1. TaMoSeTe3, two-dimensional structure, uniaxial ΔL/L_0 = +1% along the in-plane direction orthogonal to a shortest lattice vector: LDA+SOC electronic density of states near the Fermi level (within about 0.2 eV) 0.723 states/eV per atom
2. TaV2CN2 [Amm2], using the TaW2CN2 cell parameters: GGA-PBE electronic density of states near the Fermi level (within about 0.2 eV) 0.697 states/eV per atom
3. LaOs3Pb2 [P6/mmm], P = 3 GPa: PW91 electronic density of states near the Fermi level (within about 0.2 eV) 1.251 states/eV per atom
4. CaCu2Si2 [I4/mmm], at 2 GPa: GGA-PBE electronic density of states near the Fermi level (within about 0.2 eV) 0.296 states/eV per atom
5. tetragonal BaFe2As2 [I4/mmm]: GGA-PBEsol (remark: doubtful) electronic density of states near the Fermi level (within about 0.2 eV) 0.662 states/eV per atom
6. NiAl6 [R-3m], -3.6% (0001) biaxial strain, out-of-plane dimension fixed: GGA-PBEsol electronic density of states near the Fermi level (within about 0.2 eV) 0.372 states/eV per atom, E_strained − E_unstrained 30.96 meV atom⁻¹, average in-plane stress (σ_xx + σ_yy)/2 (tensile > 0) -10.05 GPa
7. barium monogermanide [Cmcm]: r²SCAN electronic density of states near the Fermi level (within about 0.2 eV) 0.233 states/eV per atom
8. LiPt2Sn [P63/mmc], +1.5% biaxial strain in the (0001) plane: LDA (remark: doubtful) electronic density of states near the Fermi level (within about 0.2 eV) 0.394 states/eV per atom